Crystal; Space group; Method; HSE06+SOC band gap of the bands used [eV]
LiGe3SbTe5; R3m, No. 160; r2SCAN's bands fitted to HSE06's (with spin-orbit coupling); 0.41